Computed values

| formula | system | functional | remark | quadrupole coupling C_Q of ¹⁷O [MHz] |
|---|---|---|---|---|
| InGaZnO4 (amorphous, low density, 5.53 g/cm³) | O atom (bonded to 2 In and 2 Zn; 3.93 Å from the defect) at interstitial H (charge +1; as a hydroxyl; nearest metals Zn at 2.5 Å, In at 2.6 Å, In at 2.6 Å, In at 2.7 Å and Ga at 2.9 Å) | HSE06 on r2SCAN geometries | such values missed their lab check; a learned potential made the glass | -1.87 |